Computed values

(011) TiSnO3 surface in P2_1/m, outermost layer Sn, subsurface O, from the bulk band edges by HSE06 => electron affinity 2.8 eV
(132) MgHg2Se3 surface in Imm2, outermost layer MgHg2Se3, subsurface MgHg2Se3, from the bulk band edges by HSE06 => electron affinity 5.1 eV